r2SCAN meta-GGA gives Cu1 Lu3 S7 Si1 in P6₃, #173 a static dielectric constant κ of 15.1.
r²SCAN+rVV10 predicts that Mg(BF4)F in C2/c has a static dielectric constant κ of 4.1.
As measured, MoSe2 (P63/mmc) has a static permittivity of 17.8 (2H, in the basal plane, infrared reflectivity). r²SCAN+rVV10 predicts that 2H-MoSe₂ has a static dielectric constant κ of 13.1.
r2SCAN meta-GGA predicts that O5 Pr4 Se1 in Pm, #6 has a static dielectric constant κ of 41.7.
As measured, V2O5 (Pmmn) has a static permittivity of 13.84. r2SCAN meta-GGA predicts that orthorhombic V₂O₅ in Pmmn, #59 has a static dielectric constant κ of 16.6.
r2SCAN meta-GGA predicts that ZnSe2S in Ama2 has a static dielectric constant κ of 9.5.
r2SCAN meta-GGA gives O4 Pr4 Se3 in Amm2, #38 a static dielectric constant κ of 20.8.
r2SCAN meta-GGA gives Ba3 O6 Sc2 in I4/mmm, #139 a static dielectric constant κ of 18.5.
r2SCAN meta-GGA predicts that RbSc(SeO3)2 in P63mc has a static dielectric constant κ of 9.7.
r²SCAN+rVV10 predicts that tetragonal BaSnF₄ has a static dielectric constant κ of 24.6.
r²SCAN+rVV10 predicts that Pt1 Rb2 Te2 in Immm, #71 has a static dielectric constant κ of 8.9.
r²SCAN+rVV10 predicts that In2 Se4 Te1 in I4/m, #87 has a static dielectric constant κ of 18.5.
r2SCAN meta-GGA predicts that Al1 Mo2 Na1 O8 in P-3m1, #164 has a static dielectric constant κ of 8.0.
HSE06 hybrid DFT gives As1 Ca2 O6 Sc1 in R-3, #148 a static dielectric constant κ of 27.9.
r²SCAN+rVV10 gives F1 I2 K1 O5 in Pc, #7 a static dielectric constant κ of 10.2.
HSE06 hybrid DFT gives rhombohedral CsGeCl3 in R3m a static dielectric constant κ of 14.5.
Experimentally, AgCl (Fm-3m) has a static permittivity of 12.3 (at 2 MHz). r2SCAN meta-GGA predicts that rock-salt AgCl has a static dielectric constant κ of 11.0.
r²SCAN+rVV10 predicts that B3 Be2 O24 P7 in C222, #21 has a static dielectric constant κ of 3.8.
r²SCAN+rVV10 gives Bi5 Na1 S8 in C2/m, #12 a static dielectric constant κ of 75.0.
r²SCAN+rVV10 predicts that Na1 O8 S2 Sc1 in C2/m, #12 has a static dielectric constant κ of 7.6.
HSE06 hybrid DFT gives half-Heusler LiCdP in F-43m, #216 a static dielectric constant κ of 16.2.
r2SCAN meta-GGA gives Ba2 O6 Sc2 Sr1 in I4/mmm, #139 a static dielectric constant κ of 18.0.
r²SCAN+rVV10 predicts that NaLiF2 in P-4m2 has a static dielectric constant κ of 3.8.
r2SCAN meta-GGA gives C3 Lu2 N6 in C2/m, #12 a static dielectric constant κ of 8.2.